Q: What does r2SCAN+SOC give for the (100) PtSnTe surface (Pca2₁) (6.5 Å thick film)?
A: The near-Fermi-level density of states (DOS, window half-width ≈ 0.2 eV) is 0.229 states/eV per atom.

Q: What does r²SCAN give for the (100) Co₃Ni₃Pd surface (I4mm) (6.3 Å thick film)?
A: The near-Fermi-level density of states (DOS, window half-width ≈ 0.2 eV) is 0.965 states/eV per atom, the degree of spin polarisation around EF is -69.61 % and the largest on-site spin moment is 2.168 μ_B.

Task: estimate the LDA result for GaPd₂SnSr (P4/nmm).
Answer: near-Fermi-level density of states (DOS, window half-width ≈ 0.2 eV) 0.570 states/eV per atom

Q: What does PBEsol give for the (100) GeYZr surface (P4/nmm) (4.1 Å thick film)?
A: The near-Fermi-level density of states (DOS, window half-width ≈ 0.2 eV) is 1.687 states/eV per atom.

Q: What does WC give for AgAl₂V (P4/mmm)?
A: The near-Fermi-level density of states (DOS, window half-width ≈ 0.2 eV) is 0.416 states/eV per atom and the mean Fermi velocity ⟨vF⟩ is 4.134 10⁵ m/s.

Q: What does HSE06 give for the (110) Au₈Ga₂Sb surface (C2/m) (11.2 Å thick film) (remark: doubtful)?
A: The near-Fermi-level density of states (DOS, window half-width ≈ 0.2 eV) is 0.244 states/eV per atom.

Task: estimate the r2SCAN+D3(BJ) result for the (10-10) RuV₂ surface (P-3m1) (10.7 Å thick film).
Answer: near-Fermi-level density of states (DOS, window half-width ≈ 0.2 eV) 0.922 states/eV per atom

Q: What does r2SCAN+D3(BJ)-ATM give for the (11-20) MgPd₄Sn₂Y surface (R-3m) (4.6 Å thick film) (remark: doubtful)?
A: The near-Fermi-level density of states (DOS, window half-width ≈ 0.2 eV) is 0.568 states/eV per atom.

Task: estimate the LDA result for the (0001) Co₂Fe₂Ge surface (R-3m) (12.4 Å thick film).
Answer: near-Fermi-level density of states (DOS, window half-width ≈ 0.2 eV) 0.729 states/eV per atom, degree of spin polarisation around EF -23.52 % and largest on-site spin moment 2.810 μ_B

Q: What does PBEsol give for the (100) surface of TaRuCo2 (I4/mmm) (3.7 Å film)?
A: The near-Fermi-level density of states (DOS, window half-width ≈ 0.2 eV) is 1.467 states/eV per atom, the degree of spin polarisation around EF is -40.83 % and the largest on-site spin moment is 0.552 μ_B.

Task: estimate the r²SCAN result for a (111) film of La6In2N (about 12 Å thick (on the ordered crystal's own axes), with Tl for the outermost In).
Answer: near-Fermi-level density of states (DOS, window half-width ≈ 0.2 eV) 1.077 states/eV per atom

Task: estimate the rVV10 result for a 2D sheet of BrDyS (Pmmn) (N = 2 layers) (remark: doubtful: the run may have ended in a false, metastable or unconverged electronic or spin state).
Answer: near-Fermi-level density of states (DOS, window half-width ≈ 0.2 eV) 1.263 states/eV per atom and degree of spin polarisation around EF -99.80 %

Q: What does HSE06 give for B₂CoMn (Pmc2₁)?
A: The near-Fermi-level density of states (DOS, window half-width ≈ 0.2 eV) is 0.177 states/eV per atom, the degree of spin polarisation around EF is 39.57 % and the largest on-site spin moment is 3.067 μ_B.

Q: What does v2-sregTM give for a (001)-oriented film of Ni₃Pt₄Ta₂ (roughly 8 angstroms thick, using the ordered phase's crystallographic axes, outermost nickel atoms replaced by palladium)?
A: The near-Fermi-level density of states (DOS, window half-width ≈ 0.2 eV) is 0.877 states/eV per atom.

Q: What does r2SCAN+SOC give for the (001) HfTa₅W₆ surface (Immm) (13.7 Å thick film)?
A: The near-Fermi-level density of states (DOS, window half-width ≈ 0.2 eV) is 0.944 states/eV per atom.

Q: What does HSE06 give for the (101) Mo₃Nb₂Ta surface (P4/mmm) (9.1 Å thick film)?
A: The near-Fermi-level density of states (DOS, window half-width ≈ 0.2 eV) is 0.649 states/eV per atom.

Task: estimate the PBEsol result for a (100)-oriented film of Pd₂V (ca. 12 Å thick, outermost palladium exchanged for copper).
Answer: near-Fermi-level density of states (DOS, window half-width ≈ 0.2 eV) 0.838 states/eV per atom

Task: estimate the HSE06 result for the (100) Ru₅Ta₂V surface (Pbam) (13.3 Å thick film).
Answer: near-Fermi-level density of states (DOS, window half-width ≈ 0.2 eV) 0.333 states/eV per atom

Q: What does r²SCAN give for the (010) Co₅FeZr₆ surface (Cmmm) (13.3 Å thick film)?
A: The near-Fermi-level density of states (DOS, window half-width ≈ 0.2 eV) is 0.607 states/eV per atom, the degree of spin polarisation around EF is 11.45 % and the largest on-site spin moment is 1.563 μ_B.

Q: What does HSE06 give for β-CNb₂?
A: The near-Fermi-level density of states (DOS, window half-width ≈ 0.2 eV) is 0.329 states/eV per atom.

Task: estimate the HSE06 result for a (101)-oriented film of AuBaMg (roughly 12 angstroms thick, using the ordered phase's crystallographic axes, outermost gold atoms replaced by copper).
Answer: near-Fermi-level density of states (DOS, window half-width ≈ 0.2 eV) 0.594 states/eV per atom

Q: What does HISS give for Sc3RhCo2Ge3 (Amm2)?
A: The near-Fermi-level density of states (DOS, window half-width ≈ 0.2 eV) is 0.216 states/eV per atom.

Q: What does r²SCAN give for the (110) Al₅NbNi₄ surface (P4/mmm) (8.1 Å thick film)?
A: The near-Fermi-level density of states (DOS, window half-width ≈ 0.2 eV) is 0.565 states/eV per atom.

Task: estimate the HSE06 result for the (100) AlTaY surface (P4/nmm) (8.1 Å thick film).
Answer: near-Fermi-level density of states (DOS, window half-width ≈ 0.2 eV) 0.743 states/eV per atom

Q: What does r2SCAN+D3(BJ) give for the (100) AuGa₂InLa surface (Imm2) (8.7 Å thick film)?
A: The near-Fermi-level density of states (DOS, window half-width ≈ 0.2 eV) is 0.593 states/eV per atom.

Q: What does HSE06 give for the (001) surface of YZr5Zn6 (Immm) (21.2 Å film)?
A: The near-Fermi-level density of states (DOS, window half-width ≈ 0.2 eV) is 0.473 states/eV per atom.

Task: estimate the r²SCAN result for B₂Mn₂Zr (I4/mmm).
Answer: near-Fermi-level density of states (DOS, window half-width ≈ 0.2 eV) 0.550 states/eV per atom, degree of spin polarisation around EF 12.08 % and largest on-site spin moment 2.025 μ_B

Q: What does TASK give for the (110) Mg₂SrY surface (P4/mmm) (5.6 Å thick film)?
A: The near-Fermi-level density of states (DOS, window half-width ≈ 0.2 eV) is 0.808 states/eV per atom.

Task: estimate the PBEsol result for a (11-20)-oriented film of AgHfZn (ca. 9 Å thick, outermost silver exchanged for indium).
Answer: near-Fermi-level density of states (DOS, window half-width ≈ 0.2 eV) 0.553 states/eV per atom

Task: estimate the LDA result for the (110) CoRhTi₄ surface (P4/mmm) (8.5 Å thick film).
Answer: near-Fermi-level density of states (DOS, window half-width ≈ 0.2 eV) 1.270 states/eV per atom and largest on-site spin moment 0.002 μ_B

Task: estimate the r²SCAN result for CSi₃Sn (Imm2).
Answer: near-Fermi-level density of states (DOS, window half-width ≈ 0.2 eV) 0.061 states/eV per atom

Task: estimate the WC result for GeMgY (I4/mmm).
Answer: near-Fermi-level density of states (DOS, window half-width ≈ 0.2 eV) 0.352 states/eV per atom